transition-state theory on ωB97M-V//r2SCAN+rVV10 with a CCSD(T) cluster correction gives the ligand transfer F* + AlCl(CH3)2 → CH3* + AlFCl(CH3), which hands CH3 to a top Si atom (originally bonded to 3 O and 1 F) on (101) surface of α-cristobalite SiO$_{2}$ with 4.9 F/nm² (cell area 1.63 nm²) (remark: r2SCAN+rVV10 missed its lab check on barriers; a higher saddle may lie on the way) a log10(rate/s⁻¹) per free site, from the gas at 1 Torr and 150 °C of -6.7, a log10(rate/s⁻¹) per free site, from the gas at 1 Torr and 250 °C of -5.5, a log10(rate/s⁻¹) per free site, from the gas at 1 Torr and 350 °C of -4.8, a log10(k/s⁻¹) from the adsorbed state at 150 °C of -0.4, a log10(k/s⁻¹) from the adsorbed state at 250 °C of 1.8 and a log10(k/s⁻¹) from the adsorbed state at 350 °C of 3.3. transition-state theory on RPBE//r2SCAN+rVV10 predicts that the reaction SiH3CH3(g) → SiH2CH3* + H* (dissociative adsorption; SiH2CH3 goes to the C atom and H to the Si atom) at an atom of a step's edge and the lower terrace's nearest (bare Si and bare C) on otherwise H-passivated 4H-SiC(000$\bar{1}$) surface with bilayer-high steps (surface supercell of 2.62 nm²) (remark: r2SCAN+rVV10 missed its lab check on barriers; a barrierless path may exist; a lower path may exist; the saddle may be that of another motion) has a log10(rate/s⁻¹) per free site from the gas at 1 Torr, 1100 °C of 1.1, a log10(rate/s⁻¹) per free site from the gas at 1 Torr, 1350 °C of 1.3 and a log10(rate/s⁻¹) per free site from the gas at 1 Torr, 1600 °C of 1.4. transition-state theory on ωB97M-V//r2SCAN+rVV10 predicts that the reaction PH3(g) + Cl* → PH2* + HCl(g) (exchange with a surface group; the two bonds swap partners) at a surface Ge atom next to Ge on Cl-covered Si(001)-2×1 (2.36 nm² cell) (remark: not checked against measurements) has a log10(rate/s⁻¹) per free site from the gas at 1 Torr, 400 °C of -2.8, a log10(rate/s⁻¹) per free site from the gas at 1 Torr, 600 °C of -1.6, a log10(rate/s⁻¹) per free site from the gas at 1 Torr, 800 °C of -0.7 and a log10(rate/s⁻¹) per free site from the gas at 1 Torr, 1000 °C of -0.1. transition-state theory on ωB97M-V//r2SCAN+rVV10 predicts that the ligand transfer F* + SiCl4 → Cl* + SiFCl3, which hands Cl to a top La atom (originally bonded to 9 F; already with 1 Cl in place of as many F) on LaF3(0001) (1.33 nm² cell) (remark: r2SCAN+rVV10 missed its lab check on barriers; other bonds change too; the barrier may be largely the molecule's release from another site) has a log10(rate/s⁻¹) per free site, from the gas at 1 Torr and 150 °C of 3.6, a log10(rate/s⁻¹) per free site, from the gas at 1 Torr and 250 °C of 3.1, a log10(rate/s⁻¹) per free site, from the gas at 1 Torr and 350 °C of 2.8, a log10(k/s⁻¹) from the adsorbed state at 150 °C of 7.4, a log10(k/s⁻¹) from the adsorbed state at 250 °C of 8.3 and a log10(k/s⁻¹) from the adsorbed state at 350 °C of 8.9. transition-state theory on rev-vdW-DF2//r2SCAN+rVV10 predicts that the etch step (*N)2(*NH)ZrF + H2O(g) → (*N)2ZrF(OH)···*NH2 (H2O adding across the Zr-N back bond (to *NH); Zr in place of the reacting Si atom; the site also has a dative bond to *NH) on β-Si$_{3}$N$_{4}$(0001) with NH$_{2}$ and NH coverages of 6.0 and 6.0 nm⁻² (in-plane cell area of 1.50 nm²) (remark: r2SCAN+rVV10 missed its lab check on barriers) has a log10(r/s⁻¹) for barrier crossing per vacant site from the gas at 1 Torr and 25 °C of 5.2, a log10(r/s⁻¹) for barrier crossing per vacant site from the gas at 1 Torr and 250 °C of 3.5, a log10(r/s⁻¹) for barrier crossing per vacant site from the gas at 1 Torr and 600 °C of 2.7, a log10(k/s⁻¹) for barrier crossing from the adsorbed state at 25 °C of 7.0, a log10(k/s⁻¹) for barrier crossing from the adsorbed state at 250 °C of 9.6 and a log10(k/s⁻¹) for barrier crossing from the adsorbed state at 600 °C of 11.0. transition-state theory on r2SCAN+rVV10 gives the etch step (*Si)3Si• + CHF3(g) → (*Si)3SiF + CHF2(g) (the dangling bond taking F from CHF3) on Si(111) whose top-layer Si atoms each carry one F (cell area 1.15 nm²) (remark: this method missed its lab check on barriers; semilocal DFT tends to lower or remove radicals' barriers) a log10(rate/s⁻¹) per free site, from the gas at 1 Torr and 25 °C of -8.9, a log10(rate/s⁻¹) per free site, from the gas at 1 Torr and 250 °C of -3.8, a log10(rate/s⁻¹) per free site, from the gas at 1 Torr and 600 °C of -0.8, a log10(k/s⁻¹) from the adsorbed state at 25 °C of -1.8 and a log10(k/s⁻¹) from the adsorbed state at 250 °C of 4.5. transition-state theory on RPBE//r2SCAN+rVV10 predicts that the reaction InCH3(g) + H* → InH(CH3)* (insertion in a surface bond) at a surface Ga atom on H-covered GaN(0001) (H on three top atoms in four, 1.05 nm² cell) (remark: not checked against measurements) has a log10(rate/s⁻¹) per free site from the gas at 1 Torr, 700 °C of 0.8, a log10(rate/s⁻¹) per free site from the gas at 1 Torr, 900 °C of 1.1, a log10(rate/s⁻¹) per free site from the gas at 1 Torr, 1100 °C of 1.4, a log10(k/s⁻¹) from the adsorbed state at 700 °C of 5.0, a log10(k/s⁻¹) from the adsorbed state at 900 °C of 6.4 and a log10(k/s⁻¹) from the adsorbed state at 1100 °C of 7.4. transition-state theory on RPBE//r2SCAN+rVV10 predicts that the reaction Si2H6(g) → Si2H5* + H* (dissociative adsorption) at the two atoms of one dimer (bare Ge and bare Ge) on clean Ge(001)-(2×1) under −3.0% biaxial strain (surface supercell of 2.41 nm²) (remark: r2SCAN+rVV10 missed its lab check on barriers) has a log10(rate/s⁻¹) per free site from the gas at 1 Torr, 300 °C of -6.1, a log10(rate/s⁻¹) per free site from the gas at 1 Torr, 400 °C of -5.0 and a log10(rate/s⁻¹) per free site from the gas at 1 Torr, 500 °C of -4.1. transition-state theory on r2SCAN+rVV10 gives the reaction GeH4(g) → GeH3* + H* (dissociative adsorption) at the two atoms of one dimer (bare Si and bare Si) on clean 2×1 surface of pseudomorphic Si$_{0.75}$Ge$_{0.25}$(001) with the Si in-plane lattice parameter (in-plane strain −1.0%) (surface supercell of 2.36 nm²) (remark: this method missed its lab check on barriers; one random arrangement of the alloy) a log10(rate/s⁻¹) per free site from the gas at 1 Torr, 400 °C of 2.8, a log10(rate/s⁻¹) per free site from the gas at 1 Torr, 600 °C of 2.9, a log10(rate/s⁻¹) per free site from the gas at 1 Torr, 800 °C of 3.0, a log10(rate/s⁻¹) per free site from the gas at 1 Torr, 1000 °C of 3.1, a log10(k/s⁻¹) from the adsorbed state at 400 °C of 9.6 and a log10(k/s⁻¹) from the adsorbed state at 600 °C of 10.2. transition-state theory on HSE06-D3(BJ)//r2SCAN+rVV10 predicts that the reaction CBr4(g) → CBr3* + Br* (dissociative adsorption; CBr3 goes to the As atom and Br to the Ga atom) at the two atoms of one dimer (bare Ga and bare As) on (001)-oriented GaAs with a clean c(4×4)α surface (central dimer of the block, 1.28 nm² surface cell) (remark: r2SCAN+rVV10 missed its lab check on barriers) has a log10(rate/s⁻¹) per free site from the gas at 1 Torr, 400 °C of 4.0, a log10(rate/s⁻¹) per free site from the gas at 1 Torr, 550 °C of 3.6, a log10(rate/s⁻¹) per free site from the gas at 1 Torr, 700 °C of 3.3, a log10(k/s⁻¹) from the adsorbed state at 400 °C of 8.6, a log10(k/s⁻¹) from the adsorbed state at 550 °C of 9.3 and a log10(k/s⁻¹) from the adsorbed state at 700 °C of 9.9. transition-state theory on RPBE//r2SCAN+rVV10 gives the etch step *InCl2 + Cl2(g) → *InCl2-Cl + Cl (on 1 As and 1 In) (Cl2 splitting its Cl-Cl bond; once the site has reacted with 2 Cl2) on clean (110) surface of In$_{0.5}$Ga$_{0.5}$As (cell area 1.46 nm²) (remark: not checked against measurements; a barrierless path may exist; a lower path may exist; a surface atom is also pulled from its site; the alloy is an ordered stand-in; the saddle may be that of another motion) a log10(rate/s⁻¹) per free site, from the gas at 1 Torr and 600 °C of 0.4. transition-state theory on HSE06-D3(BJ)//r2SCAN+rVV10 predicts that the etch step *NH + HBr(g) → Br (on 1 Al) + *NH-H (HBr splitting its H-Br bond) on AlN(10-10), with one F on each top Al and one H on each top N (0.93 nm² cell) (remark: not checked against measurements) has a log10(r/s⁻¹) for barrier crossing per vacant site from the gas at 1 Torr and 25 °C of -29.1, a log10(r/s⁻¹) for barrier crossing per vacant site from the gas at 1 Torr and 250 °C of -15.7, a log10(r/s⁻¹) for barrier crossing per vacant site from the gas at 1 Torr and 600 °C of -8.5, a log10(k/s⁻¹) for barrier crossing from the adsorbed state at 25 °C of -26.9, a log10(k/s⁻¹) for barrier crossing from the adsorbed state at 250 °C of -10.5 and a log10(k/s⁻¹) for barrier crossing from the adsorbed state at 600 °C of -1.8. transition-state theory on rev-vdW-DF2//r2SCAN+rVV10 predicts that the etch step *W + *OH + HF(g) → *W-F + H2O(g) (HF turning OH into H2O; once the site has reacted with 1 HF) on W(110), with half a layer of O in threefold hollows (2×1) (cell area 1.13 nm²) (remark: not checked against measurements; the products lie above the transition state) has a log10(rate/s⁻¹) per free site, from the gas at 1 Torr and 25 °C of 4.2, a log10(rate/s⁻¹) per free site, from the gas at 1 Torr and 250 °C of 3.7, a log10(rate/s⁻¹) per free site, from the gas at 1 Torr and 600 °C of 3.5, a log10(k/s⁻¹) from the adsorbed state at 25 °C of 5.6, a log10(k/s⁻¹) from the adsorbed state at 250 °C of 8.8 and a log10(k/s⁻¹) from the adsorbed state at 600 °C of 10.6. transition-state theory on RPBE//r2SCAN+rVV10 predicts that the etch step CF3I(g) → CF3 (on 1 Hf and 1 O) + I (on 2 Hf) (CF3I breaking its C-I bond) on bare monoclinic HfO2(-111) (1.31 nm² cell) (remark: not checked against measurements) has a log10(rate/s⁻¹) per free site, from the gas at 1 Torr and 25 °C of -35.2, a log10(rate/s⁻¹) per free site, from the gas at 1 Torr and 250 °C of -19.6 and a log10(rate/s⁻¹) per free site, from the gas at 1 Torr and 600 °C of -11.0. transition-state theory on RPBE//r2SCAN+rVV10 gives the reaction O-Hf(NEtMe)3* + H2O → O-Hf(NEtMe)2(OH)* + HNEtMe (co-reactant's ligand exchange; following O-H* + Hf(NEtMe)4 → O-Hf(NEtMe)3* + HNEtMe; the grafted Hf is bonded to one O and two OH of the surface) on hydroxylated α-Al$_{2}$O$_{3}$(0001) with 15.3 bridging OH/nm² (surface supercell of 1.37 nm²) (remark: r2SCAN+rVV10 missed its lab check on barriers) a log10(rate/s⁻¹) per free site from the gas at 1 Torr, 100 °C of -6.8, a log10(rate/s⁻¹) per free site from the gas at 1 Torr, 200 °C of -4.8, a log10(rate/s⁻¹) per free site from the gas at 1 Torr, 300 °C of -3.5, a log10(rate/s⁻¹) per free site from the gas at 1 Torr, 400 °C of -2.5, a log10(k/s⁻¹) from the adsorbed state at 100 °C of 1.3 and a log10(k/s⁻¹) from the adsorbed state at 200 °C of 3.8. transition-state theory on rev-vdW-DF2//r2SCAN+rVV10 predicts that the reaction O-Ti(OiPr)3* + O3 → O-Ti(OiPr)2(OCMe2-OOOH)* (oxidant's insertion; following O-H* + Ti(OiPr)4 → O-Ti(OiPr)3* + iPrOH; the grafted Ti is bonded to one O and one OH of the surface) on hydroxylated anatase TiO2(001), with 4.7 terminal OH per nm² (1.28 nm² cell) (remark: not checked against measurements; one determinant describes ozone poorly) has a log10(rate/s⁻¹) per free site from the gas at 1 Torr, 200 °C of 4.8, a log10(rate/s⁻¹) per free site from the gas at 1 Torr, 300 °C of 4.4 and a log10(rate/s⁻¹) per free site from the gas at 1 Torr, 400 °C of 4.1.